Calculations on an O atom (of a hydroxyl; neighbours Zn at 1.99 Å (which has 4 O), Zn at 2.03 Å (4 O), Zn at 2.10 Å (4 O); H at 1.007 Å; 1.01 Å from the defect) at interstitial H (charge -1; as a hydroxyl; nearest metals Zn at 2.4 Å, Zn at 2.4 Å, Zn at 2.5 Å, Zn at 2.6 Å and Ga at 2.7 Å) in a-GaZnO (Ga:Zn = 1:1) with LAK ΔSCF on r2SCAN geometries (remark: a learned potential made the glass; metals trap two of the electrons; includes a lasting rearrangement of the glass; without the cell's charged background, about 0.2 eV higher per unit of positive charge) yield an oxygen 1s core-level binding energy minus its mean value in the film without defects of 0.94 eV. With DFT-r2SCAN, we obtain for oxygen at an interstitial site near the junction of orthorhombic-phase Hf0.5Zr0.5O2(100) and amorphous SiO2 (0.1 Å into the orthorhombic Hf0.5Zr0.5O2 from interface 1, bonded to 2 Hf + 1 Zr at charge +1, bonded to 1 Hf + 1 Si + 1 Zr at charge -2) (remark: one site in one model; the defect moves or rebonds away from this site; the same calculation in HSE06 missed its lab check) an E(+1/0) − E_v, orthorhombic Hf0.5Zr0.5O2 of 0.97 eV and an E(0/-2) − E_v, orthorhombic Hf0.5Zr0.5O2 of 1.27 eV. With RPBE//rev-vdW-DF2, we obtain for the reaction SiH3CH3* → CH3* + SiH3* on Co/Si-terminated CoSi(100) precovered with 1.9 (EtCp) per nm² (1.56 nm² cell) (remark: it may split as it lands) an activation energy (E_a) relative to the adsorbed reactant state of 0.99 eV. Calculations on the point defect Ni_Sn in rutile SnO2 (net spin 0 μB at charge 0 and 1 μB at charge -1, in a metastable form at charge -1) with DFT-r2SCAN (remark: such energies were too low in their lab check) yield a vertical optical ionization energy, electron to the conduction band, initial charge state -1 of 1.44 eV and a classical (Franck-Condon) emission energy for radiative hole capture at charge -1 of 0.34 eV.